r²SCAN predicts that sodium tetrahydrogallate in Cmcm has a density of 2.06 g/cm³, an energy above competing phases of -32 meV/atom and a cohesive energy of 2.37 eV/atom.

r²SCAN+U+rVV10 gives Fe5Br2Cl10 in P2/m a density of 3.33 g/cm³ and an energy above competing phases of 22 meV/atom.

r²SCAN+rVV10 predicts that CsAuCl2 in R-3m has a density of 5.02 g/cm³, an energy above competing phases of 89 meV/atom and a cohesive energy of 3.13 eV/atom.

r²SCAN predicts that PtBS3 in P-31m has a density of 5.56 g/cm³ and a cohesive energy of 4.58 eV/atom.

r²SCAN predicts that KLa2NbO6 in C2/m has a density of 5.32 g/cm³ and a cohesive energy of 6.51 eV/atom.

GGA-PBE predicts that Tm2Pt2Sn in P4/mbm has a density of 13.07 g/cm³, an energy above competing phases of 25 meV/atom and a states at Fermi level of 0.47 per eV per atom.

r²SCAN gives EuBi3 in Pm-3m a density of 10.36 g/cm³, an energy above competing phases of 41 meV/atom, a cohesive energy of 2.76 eV/atom and a states at Fermi level of 0.51 per eV per atom.

r²SCAN gives GdRh5In4 in P4/m a density of 10.94 g/cm³, an energy above competing phases of 7 meV/atom, a cohesive energy of 4.68 eV/atom and a states at Fermi level of 0.31 per eV per atom.